DFT results

1. amorphous form of In₂O₃, In atom (neighbours O at 2.10, 2.12, 2.16 and 2.21 Å; H at 1.90 Å; nearest metal In at 3.28 Å; 1.9 Å from the defect) at interstitial H (charge -1; as H on metal; nearest metals In at 1.9 Å, In at 2.0 Å, In at 2.8 Å, In at 3.0 Å and In at 3.3 Å): r²SCAN (remark: not checked against measurements; a learned potential made the glass; usually not the lowest form at this charge; without the cell's charged background, about 0.2 eV higher per unit of positive charge; with the core hole its sign may differ) In 1s binding energy shift without final-state effects, relative to the In average in the defect-free film -0.13 eV, initial-state In 1s core-level binding energy shift relative to the same atom in the defect-free structure -0.47 eV
2. amorphous In-Ga-O with In:Ga = 3:1, In atom (bonded to 6 O; 3.09 Å from the defect) at interstitial H (charge -1; as H on metal; nearest metals In at 1.8 Å, In at 1.9 Å, In at 3.0 Å, In at 3.1 Å and In at 3.1 Å): r²SCAN (remark: not checked against measurements; a learned potential made the glass; usually not the lowest form at this charge; without the cell's charged background, about 0.2 eV higher per unit of positive charge; with the core hole its sign may differ) In 1s binding energy shift without final-state effects, relative to the In average in the defect-free film -0.03 eV, initial-state In 1s core-level binding energy shift relative to the same atom in the defect-free structure 0.01 eV